Calculated properties

compound	case	method	remark	result
Mg and Si co-doped wurtzite GaN (16.7% and 16.7% of cation sites, respectively)	(0001) film, +2% epitaxial strain, one Ga32Mg8Si8N48 SQS supercell	HSE06 on r2SCAN+rVV10 geometries	this method missed its lab check	theoretical band gap (counting any defect levels) 2.90 eV
Zn and Hf co-doped wurtzite AlN (16.7% and 16.7% of cation sites, respectively)	(0001) film, +2% epitaxial strain, one Al32Zn8Hf8N48 SQS supercell	DFT-r2SCAN	the same calculation in HSE06 missed its lab check	theoretical band gap (counting any defect levels) 2.48 eV
tetragonal (P42/nmc) Hf0.5Zr0.5O2 with Sc on 12.5% of the cation sites and compensating vacancies on 3.12% of the O sites	clamped to the polar phase's (001) plane at 0% biaxial strain, in its own lowest orientation, one quasi-random Hf14Zr14Sc4O62 cell	HSE06 on r2SCAN+rVV10 geometries	not checked against measurements	theoretical band gap (counting any defect levels) 5.67 eV
layered hexagonal (held flat) AlN with Lu on 16.7% of the cation sites	clamped to the wurtzite phase's (0001) plane at -1% biaxial strain, one quasi-random Al40Lu8N48 cell	HSE06 on r2SCAN+rVV10 geometries	this method missed its lab check	theoretical band gap (counting any defect levels) 3.41 eV
a (111) superlattice of rock-salt MgO and BeO	2 and 1 cation planes in turn, stress-free, space group Pc	HSE06 on r2SCAN+rVV10 geometries	not checked against measurements; the rock-salt cell is probably only metastable; the rock-salt cell is far from its ideal form; functionals give different space groups	theoretical band gap 6.03 eV
6.25 cat.% Ga + 6.25 cat.% Sc co-doped tetragonal Hf0.5Zr0.5O2 (P42/nmc) with compensating O vacancies on 3.12% of O sites	cell and ions relaxed to zero stress, single Hf14Zr14Ga2Sc2O62 SQS cell	DFT-HSE06	not checked against measurements	theoretical band gap (counting any defect levels) 5.67 eV
monoclinic (P21/c) HfO2 with Si on 6.25% of the cation sites	clamped to the polar phase's (001) plane at -1% biaxial strain, in its own lowest orientation, one quasi-random Hf30Si2O64 cell	HSE06 on r2SCAN+rVV10 geometries	not checked against measurements; the monoclinic phase is strongly distorted	theoretical band gap (counting any defect levels) 5.95 eV
TiO2 in its rutile form	Imma phase under +0.5% (110) epitaxial strain	HSE06 on r2SCAN+rVV10 geometries	not checked against measurements; its symmetry isn't settled	theoretical band gap 3.41 eV
Ga-doped wurtzite Al0.67Sc0.33N with Ga on 8.33% of cation sites	biaxially strained (+1%) (0001) film, single Al28Sc16Ga4N48 SQS, coherent polarization reversal through the layered hexagonal phase	HSE06 on r2SCAN+rVV10 geometries	-	theoretical band gap (at the transition state) 2.65 eV
strontium-doped ZrO2, antipolar orthorhombic phase (Pbca), 3.12% of cation sites doped, 1.56% of oxygen sites vacant as compensation	epitaxial constraint: polar phase (111), biaxial strain -1%, orientation of lowest energy for this phase, 1 SQS, Zr31SrO63	DFT-r2SCAN	not checked against measurements	theoretical band gap (counting any defect levels) 4.30 eV
polar o-Hf0.5Zr0.5O2 with 6.25% of the cations replaced by Ge	(001) film, biaxial strain ε = +1%, one Hf15Zr15Ge2O64 quasirandom cell, lowest-lying unconstrained +P to −P path found, 32 f.u.	HSE06 on r2SCAN+rVV10 geometries	-	theoretical band gap (at the transition state) 5.59 eV
w-Al0.75Sc0.25N:(Si,C) with Si substituting 4.17% of cations and C substituting 4.17% of anions	cell and ions relaxed to zero stress, single Al34Sc12Si2C2N46 SQS cell	DFT-r2SCAN	the same calculation in HSE06 missed its lab check	theoretical band gap (counting any defect levels) 3.33 eV
polar Pca2₁ orthorhombic Hf0.5Zr0.5O2	(001) film, +3% biaxial strain, Hf16Zr16O64 SQS cell, homogeneous polarization switching with polar and spacer layers interchanged	HSE06 on r2SCAN+rVV10 geometries	-	theoretical band gap (at the transition state) 5.77 eV
vacancy-compensated Zr-doped GaN in the layered hexagonal phase, kept flat, with 18.8% Zr and 6.25% vacancies per cation site	cell and ions relaxed to zero stress, single Ga36Zr9N48 SQS cell	HSE06 on r2SCAN+rVV10 geometries	this method missed its lab check	theoretical band gap (counting any defect levels) 2.73 eV
ferroelectric HfO2 (space group Pca2_1) with yttrium on 12.5% of the cation sites filling contiguous a-normal cation layers in succession and compensated by vacancies on 3.12% of the oxygen sites	relaxed lattice, Hf28Y4O62 simulation cell	DFT-HSE06	not checked against measurements	theoretical band gap (counting any defect levels) 5.57 eV
polar orthorhombic (Pca21) Hf0.5Zr0.5O2 with Ca on 3.12% of the cation sites and compensating vacancies on 1.56% of the O sites	(111) epitaxial film, biaxial strain of 0%, alloy modelled by one Zr16Hf15CaO63 SQS, spatially uniform switching via a tetragonal structure	HSE06 on r2SCAN+rVV10 geometries	-	theoretical band gap (at the transition state) 5.50 eV
antipolar Pbca phase of Hf0.5Zr0.5O2 with 6.25% Si substitution on the cation sublattice	epitaxial constraint: polar phase (111), biaxial strain -2%, orientation of lowest energy for this phase, 1 SQS, Hf15Zr15Si2O64	DFT (LDA)	not checked against measurements	theoretical band gap (counting any defect levels) 3.60 eV
Hf-doped SrTiO3 perovskite (5 Hf replacing Ti per 8 f.u.)	SG P1, 1 SQS cell, unstressed	DD-PBE0 on r2SCAN+rVV10 geometries	not checked against measurements	theoretical band gap 4.55 eV
polar o-Hf0.5Zr0.5O2 with 6.25% of the cations replaced by Sn	stress-free, one Hf15Zr15Sn2O64 SQS, homogeneous ferroelectric reversal along the tetragonal-mediated path	HSE06 on r2SCAN+rVV10 geometries	-	theoretical band gap (at the transition state) 5.66 eV
coherent rutile TiO2/SiO2 multilayer with periodic (001) stacking	sublayers of 2 and 1 cation planes, respectively, stress-free P21/c structure	DD-PBE0 on r2SCAN+rVV10 geometries	not checked against measurements	theoretical band gap 2.89 eV
monoclinic P21/c ZrO2 with 3.12% anion-site N doping and 1.56% of O sites vacant for charge compensation	in-plane lattice fixed to that of the (001)-oriented polar phase under 0% biaxial strain, own lowest-energy orientation, Zr32O61N2 supercell	HSE06 on r2SCAN+rVV10 geometries	not checked against measurements	theoretical band gap (counting any defect levels) 4.77 eV
calcium-doped ZrO2, antipolar orthorhombic phase (Pbca), 3.12% of cation sites doped, 1.56% of oxygen sites vacant as compensation	epitaxial constraint: polar phase (111), biaxial strain +1%, orientation of lowest energy for this phase, 1 SQS, Zr31CaO63	HSE06 on r2SCAN+rVV10 geometries	not checked against measurements	theoretical band gap (counting any defect levels) 5.18 eV
Mg and Ta co-doped wurtzite AlN (25% and 12.5% of cation sites, respectively)	cell and ions relaxed to zero stress, single Al30Mg12Ta6N48 SQS cell	DFT-r2SCAN	the same calculation in HSE06 missed its lab check	theoretical band gap (counting any defect levels) 1.92 eV
perovskite compound SrTiO3	(111) epitaxial film at a biaxial misfit strain of -1%, C2/c phase	DD-PBE0 on r2SCAN+rVV10 geometries	not checked against measurements; its symmetry isn't settled	theoretical band gap 3.38 eV